Computed values

optB88-vdW//rev-vdW-DF2 run on CH₃O* → HCHO* + H* on Mo(321) (remark: the same calculation in rev-vdW-DF2 missed its lab check) finished: activation energy (E_a) relative to the adsorbed reactant state = 0.80 eV